r2SCAN predicts that 2 H added to a regular Si-Si bond near the interface of SiO2 on Si-strained Si0.75Ge0.25(001) (1.5 Å into the Si0.75Ge0.25 from interface 1) (remark: one site in one model; includes a wider rearrangement of the stack; its depth differs with its charge; not checked against measurements) has a binding energy (positive if bound) relative to 2 separate atoms of interstitial H 8.3 Å into the Si0.75Ge0.25 (Fermi level at the VBM of Si0.75Ge0.25) of 1.98 eV, a binding energy (positive if bound) relative to 2 separate atoms of interstitial H 8.3 Å into the Si0.75Ge0.25 (Fermi level at mid-gap of Si0.75Ge0.25) of 2.40 eV and a binding energy (positive if bound) relative to 2 separate atoms of interstitial H 8.3 Å into the Si0.75Ge0.25 (Fermi level at the CBM of Si0.75Ge0.25) of 1.83 eV.
PBEsol predicts that randomly placed Mg atoms on Al sites in NiAl (Pm-3m) (6.1 per 100 lattice sites, or 12% of the Al sites) has a typical dNN(Mg–Mg) of 3.65 angstrom, a typical nearest-neighbor distance from Mg to Al of 2.86 angstrom, a typical nearest-neighbor distance from Mg to Ni of 2.51 angstrom, a typical dNN(Al–Al) of 2.86 angstrom, a typical nearest-neighbor distance from Al to Ni of 2.45 angstrom and a typical dNN(Ni–Ni) of 2.80 angstrom.
ωB97M-V//ωB97X-D3(BJ) gives an intermediate of the gas-phase ligand exchange ScCl3 + Ga(CH3)3 → Sc(CH3)Cl2 + Ga(CH3)2Cl (singlet, with both the old and the new bonds) (remark: not checked against measurements) a relative enthalpy at 298 K (vs. separated reactants) of -118.9 kJ/mol.
rev-vdW-DF2 gives an ordered monolayer of the carboxylic acid C12H22O2 (R-COOH → RCOO* + H*, R = undec-10-enyl, H* on a surface anion) on clean AlN(10-10) (3.24 molecules per nm², 1 per cell) a number of gauche defects in the chains of 0 per cell, a ⟨N_bonds⟩ (molecule–surface) of 2 per molecule and an average adsorbate–substrate bond length d(O–Al) of 1.89 angstrom.
r2SCAN gives an oxygen–cadmium defect pair (O_P–Cd_Ga) in GaP (charge 0, C3v symmetry, local vibrational mode: the only one, in a phonon gap) (remark: its lab check passed, but had no case like this) a harmonic ¹⁶O → ¹⁸O isotope shift for the defect O atom of -13.0 cm-1.
r2SCAN gives an extra Rh atom in amorphous Ta3N5 (charge +3, mean over cells) (remark: a learned potential made the glass; charge or spin leaves the guest in some cells) a Bader charge of rhodium (Rh) at the saddle point of the diffusion hop of 0.63 e, a net spin moment at the migration saddle point of 0.0 μB, a Rh nearest-neighbor distance at the top of the migration barrier of 1.94 angstrom and an E_strain of the glass (transition state of migration) of 3.66 eV.
PBEsol on rescaled r2SCAN geometries gives interstitial sulfur (S_i) in TiAlN2 (I41/amd, tetragonal) (another low site, S takes a site of N and pushes that atom out, S next to 3 Al and 3 Ti and 3 N, host N displaced off the lattice sites, 0.07 Å from the nearest ideal N site) (remark: not checked against measurements; the small cell strains the interstitial, raising its energy) an energy above the r2SCAN-preferred site, which has S next to 3 Al, 3 Ti and 2 N with host N pushed off the lattice sites, without zero-point energy of 0.08 eV.
r2SCAN-D4/SMD//B3LYP-D4 predicts that H3O⁺-assisted hydrolysis of Si(CH3)F2–OSiH3 (a cluster mimicking low-k organosilica) at the Si–O bond in water (3 further explicit waters, etchant at 1 mol/L, associative path) (remark: this method missed its lab check; in ωB97M-V/SMD it lies below a neighboring minimum, so is no barrier from that side; probably too high, as the hydronium must stay beside the bond) has a ΔG‡(TS1) vs. separated reactants (Si–O formation, 25 °C) of 82.8 kJ/mol and a Gibbs energy ΔG at 25 °C of transition state 3 (silicon–oxygen bond cleavage accompanied by hydrogen transfer) referenced to infinitely separated reactants of 79.3 kJ/mol.
HSE06 gives Ge on C's site next to Mg on C's site in C (Fd-3m) (charge -1, spin 1/2, about Cs symmetry, nucleus: C with 3 C at 1.45 to 1.53 Å and 1 Mg at 1.84 Å, 2.25 Å from the atom with the most spin) an A_iso(¹³C) of 131 MHz, a ¹³C anisotropic hyperfine parameter b (A∥ = a + 2b) of 39.6 MHz, a spin density integrated over the atom's Voronoi cell of 0.316 electrons, a net s-electron spin within the atom's projector augmented-wave sphere of 0.024 electrons and a p-orbital spin population in the atom's PAW sphere of 0.212 electrons.
rev-vdW-DF2 predicts that ScCp3 adsorbed on Al/Sc-terminated Al3Sc(111) precovered with 10.3 Sc per nm² (2.03 nm² cell) (remark: an adsorbed state may be short-lived; it may split as it lands) has a shortest adsorbate-surface Sc-Sc bond length of 3.00 angstrom, a nearest-neighbour C_ads–Sc_surf distance of 2.21 angstrom, a nearest-neighbour H_ads–Sc_surf distance of 2.06 angstrom, a max. Sc-C bond length (adsorbate) of 2.49 angstrom, a longest C-C bond length in the adsorbate of 1.56 angstrom and a max. Sc-H bond length (adsorbate) of 2.10 angstrom.
RPBE on rescaled r2SCAN geometries gives a suspended 1.06 nm diameter [0001]-oriented nanowire of Ni2Al3 (P-3m1, trigonal) (32 atoms per repeat, as Al19Ni13, 300 K, current along the wire) (remark: not checked against measurements) a ballistic conductance at E − EF = -0.2 eV of 7.98 G₀, a ballistic conductance at E − EF = -0.1 eV of 6.94 G₀, a ballistic conductance at E − EF = +0.1 eV of 7.83 G₀ and a ballistic conductance at E − EF = +0.2 eV of 5.77 G₀.
HSE06-D3(BJ)//r2SCAN+rVV10 predicts that the etch step F2(g) → 2 F (together on the site's own Ge), with the surface's Ge-Ge and Ge-Ge parted, and Ge-Ge formed (the first reaction of F2 near the Ge-H end group's bond of (*Ge)(*GeH)2GeH) on Ge(110) surface with each topmost Ge atom bonded to one H atom (1.36 nm² cell) (remark: its k-points omit Γ, so the gap may be too wide) has a calculated band gap of the thin slab before the reaction step, including surface states of 2.47 eV, an energy of the highest occupied state of the initial slab, referenced to vacuum of -5.13 eV, an energy of the lowest unoccupied state of the initial slab, referenced to vacuum of -2.66 eV and a calculated Eg of the thin slab with adsorbed products, surface states included of 1.75 eV.
r2SCAN+rVV10 gives one NH3 molecule in As2Se3 in the amorphous state (at one cell's bottleneck, centred 2.27 Å from the nearest atom of the undisturbed glass, closest contact H to Se 2.64 Å) (remark: not checked against measurements; a learned potential made the glass; a lower path may be missing) a permeation barrier (highest point on the lowest-barrier path through the glass, relative to the free gas) of 0.39 eV, an overall diffusion barrier along the optimal minimum-energy path (MEP) through the glass, referenced to the lowest-energy site of 1.19 eV and a zero-point energy correction to the permeation barrier of 0.06 eV.
G0W0@ωB97X-D3(BJ)//ωB97X-D3(BJ) predicts that gaseous Ru(acac) (name: (acetylacetonato)ruthenium) (remark: not checked against measurements; a ground state's spin is unsure) has an electron binding energy of occupied level 7, numbered downward from the highest with degenerate levels taken together of 10.9 eV, an electron binding energy of occupied level 8, numbered downward from the highest with degenerate levels taken together of 12.5 eV, an electron binding energy of occupied level 9, numbered downward from the highest with degenerate levels taken together of 13.0 eV, an electron binding energy of occupied level 10, numbered downward from the highest with degenerate levels taken together of 13.6 eV, an electron binding energy of occupied level 11, numbered downward from the highest with degenerate levels taken together of 13.7 eV and an electron binding energy of occupied level 12, numbered downward from the highest with degenerate levels taken together of 14.2 eV.
RPBE gives bismuth diffusion along the CSL heterointerface of Rh(111) and O-terminated low-quartz SiO2(0001) (matched at 13:4 surface cells, rotated by 13.9°, SiO2 strained by -1.5% and -1.5%) (remark: the same calculation in r2SCAN missed its lab check; an idealized interface; metastable, as the host can rebuild around the defect; the defect probably lies lower away from the interface; may depend on the cell's width) an activation energy in the easiest direction minus the bulk value of -0.66 eV and a lowest grain-boundary diffusion activation energy relative to bulk, including the segregation energy of -2.53 eV.
PBE0-D3(BJ)/SMD//B3LYP-D4 gives the cleavage of the Si–N bond of the silicon nitride cluster model Si(NH2)2(OH)-NHSiH3 by HF in aqueous solution (4 further explicit waters, etchant at 1 mol/L, an alternative to the lowest path found, associative path) (remark: this method missed its lab check; ωB97M-V's Si-N barriers are far below those from measured etch rates) an effective activation Gibbs energy at 25 °C (maximum rise above the lowest preceding minimum, reactants included) of 49.2 kJ/mol.
B3LYP-D4/C-PCM gives the breaking of the Ti-O bond by H3PO4(aq) in titanium silicate modeled as the cluster TiF3-OSi(OH)3 (3 further explicit waters, etchant at 1 mol/L, a path on which the metal first binds the new group) (remark: this method missed its lab check; the metal has fewer neighbors than in many solids, so may react far more easily than its film; the metal may hold too few waters; ωB97M-V's barriers on metals are below measured ones; forms with a further bridge, which can be much lower, were left out) a rise in G at 25 °C evaluated between the same two points as the ωB97M-V barrier of 40.5 kJ/mol.
r2SCAN predicts that a Ga atom (bonded to 5 O; 3.46 Å from the defect) at an O vacancy with one H 2.4 Å away (charge -1; as H on metal; the missing O was bonded to 1 In, 1 Ga and 2 Zn; the metals nearest to the vacant site are In at 1.7 Å, In at 1.9 Å, Ga at 2.5 Å, In at 2.5 Å and In at 3.4 Å) in amorphous In-Ga-Zn-O (In:Ga:Zn = 3:2:1) (remark: such values missed their lab check; a learned potential made the glass; it may ionize in a larger cell; metals trap two of the electrons, and in HSE06 such forms are almost never as stable as charge +1) has a NQCC C_Q for Ga-71 of 14.1 MHz and a quadrupole asymmetry parameter η of 0.18.
HSE06 gives C in place of O with additional H near the interface of amorphous SiO2 atop amorphous InGaZnO4 in model 2 (1.7 Å into the amorphous SiO2 from interface 1) (remark: one site in one model; shallow levels aren't counted; the passivant doesn't stay bonded at the defect; a nearby site is lower; a lower state of another sort isn't counted; includes a wider rearrangement of the stack; a more oxidized form may be more stable) a most stable defect charge state with the Fermi energy at the amorphous InGaZnO4 valence-band edge of 5 e.
DD-r2SCAN predicts that a carbon-on-oxygen substitution (C_O) in alpha-Al2O3 (R-3c, rhombohedral) (net spin 1 μB at charge +5 and 0 μB at charge +4, in a metastable form at charge +4) (remark: it has rearranged away from the named sites; one charge is never the lowest (negative U); the same atoms are lower as another defect; an unsure charge correction; such values missed their lab check) has a 0 K emission peak width (FWHM) for capture of a CBM electron by the +5 charge state of 0.88 eV.
r2SCAN gives a Ga atom (bonded to 4 O; 2.62 Å from the defect) at interstitial H (charge -1; as a hydroxyl; nearest metals Ga at 2.3 Å, Ga at 2.5 Å, In at 2.6 Å, Ga at 2.6 Å and In at 2.9 Å) in amorphous In-Ga-O with In:Ga = 1:1 (remark: not checked against measurements; a learned potential made the glass; metals trap two of the electrons, and in HSE06 such forms are almost never as stable as charge +1; includes a lasting rearrangement of the glass; without the cell's charged background, about 0.2 eV higher per unit of positive charge; with the core hole its sign may differ) a Ga 1s binding energy shift without final-state effects, relative to the Ga average in the defect-free film of 0.20 eV and an initial-state Ga 1s core-level binding energy shift relative to the same atom in the defect-free structure of 0.20 eV.
RPBE on rescaled r2SCAN geometries predicts that interstitial bromine (Br_i) in RhAl (Pm-3m, cubic) (most stable site, Br next to 2 Al and 4 Rh, Br taken from Br2 gas) (remark: not checked against measurements; the small cell strains the interstitial, raising its energy) has a heat of solution without zero-point correction of 8.82 eV and a solution energy with zero-point vibrational energy (ZPVE) evaluated at the r2SCAN level of 8.85 eV.
binary-encounter-Bethe (BEB) theory on G0W0 levels//ωB97X-D3(BJ) predicts that gaseous GeCl3(OEt) (name: trichloro(ethoxy)germane) (remark: not checked against measurements) has a total electron impact ionisation cross-section at 100 eV of 19.3 Å², a total electron impact ionisation cross-section at 200 eV of 15.2 Å², a total electron impact ionisation cross-section at 500 eV of 8.82 Å² and a total electron impact ionisation cross-section at 1000 eV of 5.32 Å².
r2SCAN gives Ag solute occupying a host-atom site in the Σ5 (210)/[001] symmetric tilt GB of fcc Cu (one Ag atom per 0.14 nm² of boundary, pulled along its normal at 0 K with the lateral lattice held, 30-site bicrystal 3.6 Å across at its narrowest with boundaries 12 Å apart) (remark: not checked against measurements; usually a few % past an instability) a theoretical tensile strength (peak normal stress) of 15.7 GPa.
CCSD(T)//ωB97X-D3(BJ) predicts that the gas-phase ligand exchange SiCl(CH3)3 + SiCl(CH3)3 → SiCl2(CH3)2 + Si(CH3)4 (remark: not checked against measurements) has a ΔH of reaction at 298 K of 13.6 kJ/mol.
r2SCAN+rVV10 predicts that the reaction Si-C + HBr → Si-Br + H-C of one molecule with one Si-C bond in SiOCN glass (H atomic fraction 11%, model stoichiometry Si40O40N18C10H14) (at one 2.03 Å bond picked for a low transition state, with the attacked Si bonded to 1 O, 1 N and 2 C, and the leaving C to 4 Si at angles of 99°, 115° and 116° to the bond, with the molecule beside it, before it reacts) (remark: the glass is a bond-switching model) has a net Bader charge of the silicon atom under attack of 2.93 e, a Bader charge of the leaving carbon of -2.69 e, a net Bader charge on the reacting molecule's Br of -0.24 e and a Bader charge of the transferred hydrogen of 0.24 e.
LDA on r2SCAN+rVV10 geometries gives a free-standing (201) film of 8 cation layers cut from antipolar orthorhombic (Pbca) HfO2 (indexed on a 10.0 × 5.2 × 5.0 Å cell, with 6 H2O taken up on each face per 74 Å² cell) (remark: not checked against measurements) a ΔE vs. bulk m-phase (P21/c) and free H2O at 0 K of -99.3 meV per cation and a relative energy of the parent bulk polymorph, referenced to bulk monoclinic P21/c of 28.9 meV per cation.
HSE06 predicts that Ru on W's site beside an adatom of H in free-standing monolayer 2H-WSe2 (remark: the same atoms are lower as another defect; such sites, shapes and spins missed their lab check) has a net spin magnetic moment (q = +1) of 0.0 μB, a Ru–Se bond length to the nearest neighbor (q = +1) of 2.43 angstrom, a net atomic charge of Ru from Bader analysis, charge state +1 of 0.21 e, a H–Se bond length to the nearest neighbor (q = +1) of 1.50 angstrom, a height of the H atom above the outermost atomic plane (q = +1) of 1.16 angstrom and a net atomic charge of H from Bader analysis, charge state +1 of -0.10 e.
CCSD(T)//ωB97X-D3(BJ) gives the gas-phase oxidative addition of CH4 to Pt(CH3)2(CO)2 to form PtH(CH3)3(CO)2 (remark: the same calculation in ωB97M-V missed its lab check on activation energies; its basis overbinds saddles with such heavy atoms, so the barrier is probably too low) a ΔH‡ (298 K, singlet path, vs. separated reactants) of 222.6 kJ/mol.
ωB97M-V//r2SCAN+rVV10 predicts that SiH3(NMe2) adsorbed on α-quartz SiO2(0001) with 9.7 F per nm² (coverage 0.70 per nm², intact) (remark: not checked against measurements) has an electronic adsorption energy ΔE_ads, exothermic negative of -0.34 eV.
PBEsol on rescaled r2SCAN geometries gives an extra Cl atom in amorphous Mo2C (mean over cells, without zero-point energy) (remark: not checked against measurements; a site's energy may be too low, if the glass itself settled; a most stable site has a host atom moved to another place, and a lower one may have been missed; an unconverged hop may be higher; the glass itself settled at a site, which makes this unsure; for H in metallic glasses such barriers are mostly above the measured ones; a learned potential made the glass) an Ea,diff of 3.33 eV.
BEEF-vdW on rev-vdW-DF2 geometries predicts that an ordered monolayer of the amine C8H19N (R-NH2 → RNH2*, R = octyl) on clean wurtzite ZnO(10-10) slab (4.47 molecules per nm², 3 per cell) (remark: not checked against measurements) has an energy of reaction per attached molecule starting from the unfunctionalised substrate and the gas (negative if downhill) of -1.43 eV.